According to HSE06 hybrid DFT, a (010)-oriented film of RuTe2 (≈13 Å thick, Te → Se substitution at the outermost Te sites) has a theoretical lowest direct band-gap energy E_dir of 1.045 eV. According to rev-vdW-DF2, a substitutional indium impurity at the silver site (next to 2 Ag, 2 Cu, 4 Ni and 4 Sn) in AgCuNiSn (#6) (with 25% indium) has a near-Fermi-level density of states (DOS, window half-width ≈ 0.4 eV) of 0.407 states/eV per atom. According to WC, the (1 1 0) surface of B2 CoAl (#221) (7.9 Å slab) has a near-Fermi-level density of states (DOS, window half-width ≈ 0.2 eV) of 0.675 states/eV per atom. According to WC, the (10-10) surface of hexagonal-diamond Ge (d_slab = 10.4 Å, hydrogen termination) has a conduction band minimum below the vacuum level of 3.45 eV. According to DFT (PBEsol), the (0 0 1) surface of Cd (#139) (10.1 Å slab) (remark: doubtful) has a near-Fermi-level density of states (DOS, window half-width ≈ 0.2 eV) of 0.490 states/eV per atom. According to WC, the (11-20) surface of Cd2ZnSeTe2 (#156) (8.8 Å slab) has a conduction band minimum below the vacuum level of 3.75 eV. According to DFT (PBE), Cl substituting for Se in Li4BaSe2I2 (P4/mmm) (12.5% Cl) (remark: doubtful) has a net spin magnetization integrated over the cell of 0.111 Bohr magnetons and a highest spin moment of any atom of 0.004 Bohr magnetons. At the PBE+D3(BJ) level, Al3GaN4 (#221) (remark: doubtful: it includes the strain energy of another functional's geometry) shows a ΔH_mix relative to AlN (Fm-3m) and GaN (Fm-3m) of 38.60 meV atom⁻¹. At the DFT (PBE) level, the (1 1 0) surface of CrS2 (#122) (5.4 Å slab) shows an E_surf of 0.14 J m-2. According to DFT (PBE), the (001) surface of LuN (Fm-3m) (11.9 Å film) has an E_surf of 1.15 J m-2. At the TPSS level, a substitutional tin impurity at the bismuth site in a sheet of LaBiO2I2 (1 of 4 replaced) (remark: doubtful) shows a WF of 6.27 eV. At the DFT (PBEsol) level, defect chalcopyrite ZnGa2Se4 (#82) shows a volume of 23.5 Å^3/atom.